{"compound": "PS2", "space_group": "P21", "method": "HSE06", "computed band gap [eV]": 2.37}